DFT results

Task: estimate the HSE06 result for monoclinic As2O8SnSr in C2/m, no. 12.
Answer: magnetic moment 0.00 μB/atom

Q: What does r2SCAN give for orthorhombic Ce2OsSi3 in Fmmm, no. 69 (remark: the magnetic order is undecided)?
A: The magnetic moment is 0.00 μB/atom.

Q: What does r2SCAN give for orthorhombic CaCu2Si in Pnma, no. 62?
A: The magnetic moment is 0.00 μB/atom.

Q: What does r2SCAN+rVV10 give for Ba2ZnSe3 in Pnma?
A: The magnetic moment is 0.00 μB/atom.

Task: estimate the r2SCAN+rVV10 result for orthorhombic CdHg2SSe2 in Cmc21, no. 36.
Answer: magnetic moment 0.00 μB/atom

Task: estimate the r2SCANh result for tetragonal GaInTe4Zn in I-4, no. 82.
Answer: magnetic moment 0.00 μB/atom

Q: What does r2SCAN give for trigonal Ba2KNb3O9 in P-3m1, no. 164?
A: The magnetic moment is 0.00 μB/atom.

Task: estimate the r2SCAN result for LiMgP in P-43m.
Answer: magnetic moment 0.00 μB/atom

Q: What does r2SCAN give for monoclinic Br6PbPd in C2/c, no. 15?
A: The magnetic moment is 0.00 μB/atom.

Q: What does r2SCAN give for Ag2MgGeO4 in Pc?
A: The magnetic moment is 0.00 μB/atom.

Q: What does HSE06 give for orthorhombic BaBi2O9Ta2 in Fmm2, no. 42?
A: The magnetic moment is 0.00 μB/atom.

Q: What does r2SCAN give for BaAu2P4 in Fddd?
A: The magnetic moment is 0.00 μB/atom.